DFT results

| formula | space group | case | expt. | functional | remark | mean electron effective mass [electron masses] |
|---|---|---|---|---|---|---|
| cadmium monosulfide | P63mc | at 4.5 GPa | CdS (phase not stated) at ambient pressure: electron mass 0.2 m_e (isotropic) | DFT (PBE) | - | 0.13 |
| HfZr2O6 | C2 | -1.2% uniaxial strain along [100] | - | DFT (PBE) | - | 0.64 |
| MgSnO3 | P4mm | - | - | DFT (PBEsol) | - | 0.20 |
| Sn2CdZnO4 | Cm | - | - | DFT (PBEsol) | - | 0.30 |
| Ga2GeSiO7 | Cm | - | - | DFT-LDA | - | 0.32 |
| Mg2CdZn2Se5 | Imm2 | - | - | r2SCAN+D3(BJ)-ATM | - | 0.16 |
| InNbC2 | P63mc | - | - | DFT (PBEsol) | - | 0.55 |
| WMoS3Se | P3m1 | +2.4% biaxial strain in the (0001) plane | - | r2SCAN+D3(BJ) | - | 0.40 |
| Sr2CaWO6 | Pmmn | - | - | DFT (PBEsol) | - | 1.23 |
| GaAl2N3 | C222 | +1% biaxial strain in the (100) plane | - | DFT-LDA | doubtful | 0.38 |
| Mo2S3Se | P3m1 | +3% biaxial strain in the (0001) plane | - | PBE+D3(BJ) | doubtful: the gap is so narrow that the bands may be inverted | 0.58 |
| Li2Co3TaO8 | R-3m | -2% uniaxial strain along [0001] | - | DFT (PBE) | - | 1.09 |
| Pb2ZrHfO6 | R3m | -0.8% uniaxial strain along [0001] | - | GLLB-SC | - | 0.40 |
| RbOH | Cmcm | +3% shear strain between [010] and [001] | - | DFT-LDA | - | 0.39 |
| CdBe4SSe4 | Imm2 | - | - | DFT (PBEsol) | doubtful | 0.42 |
| In4TeSeS2 | R3m | +3.38% shear strain between [1-100] and [0001] | - | PBE+D3(BJ) | doubtful: the gap is so narrow that the bands may be inverted | 0.09 |
| 2H-WSSe | - | -2% biaxial strain in the (0001) plane | - | optB88-vdW | - | 0.49 |
| h-BN | P63/mmc | -2% biaxial strain in the (0001) plane | - | r2SCAN meta-GGA | - | 0.55 |
| Zr3TiO8 | Amm2 | - | - | DFT (PBE) | doubtful | 2.45 |
| CeZr3O8 | Amm2 | - | - | rev-vdW-DF2 | doubtful | 5.54 |
| Sc4InN5 | R-3m | -1.5% uniaxial strain along [11-20] | - | DFT (PBEsol) | doubtful: the gap is so narrow that the bands may be inverted | 0.34 |
| Ca2TiSnO6 | I4/m | - | - | DFT-LDA | - | 0.81 |
| TiZrS4 | P3m1 | +1.5% uniaxial strain along [11-20], other dimensions held | - | PBE+D3(BJ) | doubtful: the gap is so narrow that the bands may be inverted | 1.02 |
| MgZn3O4 | Pm | - | - | DFT (PBE) | - | 0.21 |